DFT results

Compound & System & Method & Remark & Result \\
\hline
a-In-Zn-O (cation ratio In:Zn = 1:5) & Zn atom (with a share of the trapped electrons; neighbours O at 1.92, 1.94 and 1.98 Å; nearest metal Zn at 2.69 Å; 2.18 Å from the defect) at an O vacancy (charge 0; the missing O was bonded to 3 In and 2 Zn; nearest metals In at 1.5 Å, Zn at 2.2 Å, Zn at 2.3 Å, In at 2.6 Å and In at 2.6 Å) & r²SCAN ΔSCF & not checked against measurements; a learned potential made the glass & Zn 2p chemical shift in binding energy, referenced to the average of all Zn sites in the defect-free film -0.27 eV \\
zinc-blende silicon carbide & W$_\text{C}$, at the chemical-potential limit giving the lowest formation energy, Δμ(W) = -0.15 eV, Δμ(C) = -0.2 eV (elemental references) & r²SCAN with HSE06 band edges & not checked against measurements & formation energy at the VBM for charge state +2 5.81 eV; E$_{form}$ (E$_F$ at midgap) 8.03 eV \\
Br–Cs pair (neutral atoms, isolated) & lowest state found, E(AB) − E(A) − E(B) & scalar-relativistic PBE0 & not checked against measurements & pair potential V(r) at r = 0.7 Å 952.8 eV; pair potential V(r) at r = 0.8 Å 580.7 eV; pair potential V(r) at r = 0.9 Å 368.7 eV; pair potential V(r) at r = 1 Å 245.0 eV; pair potential V(r) at r = 1.1 Å 167.9 eV; pair potential V(r) at r = 1.2 Å 117.0 eV \\
α-tungsten & Ta$_\text{W}$ & RPBE & the same calculation in PBEsol missed its lab check & isotropic elastic dipole (positive for lattice expansion) 3.2 eV \\
hydroxylated (101) surface of α-cristobalite SiO$_2$, 4.9 OH nm⁻², all single silanols & reaction O-H* + SiMe3Cl + pyridine → O-SiMe3* + pyridine·HCl (first ligand exchange), 1.63 nm² supercell & rev-vdW-DF2//r²SCAN+rVV10 & not checked against measurements & E$_{coads}$ of both molecules before reaction, negative = bound -1.34 eV; reaction energy ΔE, separated reactants → separated products -0.69 eV; overall reaction energy at the best site found, separated reactants to separated products -0.79 eV; pre-desorption reaction energy, from separated reactants to adsorbed products -1.53 eV; ΔE$_{des}$ of the gaseous product 0.84 eV \\
otherwise H-passivated Ge(001)-(2×1) surface & band of the antisymmetric Ge-H stretch of GeH3 bonded to Ge (2 modes per cell) at the reacting site before the step GeH3* → GeH* + H2(g) (at the two atoms of one dimer (Ge-GeH3 and Ge-H)), 2.6 nm² surface cell & PBEsol & - & d$_{avg}$ of the bonds involved in the stretching mode 1.537 Å \\
H/Si(100)-(2×1) (1 ML, one H per dimer atom) & F atom (bonded to Si of the surface; one of 2 alike) of reacted SF4 (split into F2S (on Si) and 2 × F (on Si)), surface coverage 0.85 nm⁻² & r²SCAN ΔSCF on r²SCAN+rVV10 geometries & its lab check passed, but had no case like this; other products may be lower & F 1s XPS peak position on a binding-energy scale zeroed at the adsorbate-free surface's vacuum level and calibrated with one measured line 690.23 eV \\
m-hafnia & C$_\text{Hf}$, q = -4, C relaxed off-site to a vacancy–interstitial-like geometry, no electron–phonon scattering, defect density 1e20 cm⁻³ & PBEsol (partly with r²SCAN force constants) + T-matrix and Boltzmann transport & the same calculation in r2SCAN missed its lab check on dopants that give free carriers; the defect's scattering is probably a little low; the host's anharmonic force constants fit less well than usual & mean phonon-defect scattering rate at 1.5 THz (force-constant perturbation only) 84 ns⁻¹; mean phonon-defect scattering rate at 2 THz (force-constant perturbation only) 150 ns⁻¹; mean phonon-defect scattering rate at 3 THz (force-constant perturbation only) 140 ns⁻¹; mean phonon-defect scattering rate at 4 THz (force-constant perturbation only) 150 ns⁻¹; mean phonon-defect scattering rate at 6 THz (force-constant perturbation only) 160 ns⁻¹; mean phonon-defect scattering rate at 8 THz (force-constant perturbation only) 190 ns⁻¹ \\
alpha-aluminum oxide & (Ge$_\text{Al}$–H$_\text{i}$) defect complex, defect charge -1, electron spin 1/2, point symmetry ~C3 & r²SCAN on HSE06 geometries & - & total spin population on the Al atoms 0.01 electrons; total spin population on the Ge atoms 0.47 electrons; total spin population on the H atoms 0.06 electrons; total spin population on the O atoms 0.46 electrons \\
transition state of the gas-phase ligand exchange NiCp2 + AlH3 → NiHCp + AlH2Cp & triplet PES, step 1/2 & ωB97X-D3(BJ) & - & Al–C separation for the bond created by the reaction 2.32 Å; Mayer bond order of the Al–C bond formed in the reaction 0.42 \\
Cu in place of Ru at the Σ = 7 (321) symmetric tilt grain boundary (tilt axis [$\bar{1}$11]) in CsCl-type RuAl & on a Ru site at a distance of 1.2 Å from the grain boundary plane, 1 solute atom per 1.00 nm² of boundary & r2SCAN & not checked against measurements & bulk-to-segregation-site energy difference for the solute, substitutional in bulk RuAl as reference (negative = exothermic segregation) 0.05 eV \\
hydrogenated amorphous silicon carbonitride (SiCN:H) with 39% H (modelled as Si36N22C28H54) & one CH4 molecule, at one cell's lowest site, centred 2.66 Å from the nearest atom of the undisturbed glass, closest contact H to H 2.36 Å & r²SCAN+rVV10 & not checked against measurements; the glass is a bond-switching model & E$_{sol}$ (vs. free gas, < 0 if bound) -0.29 eV; zero-point energy (ZPE) contribution to the energy of solution 0.04 eV \\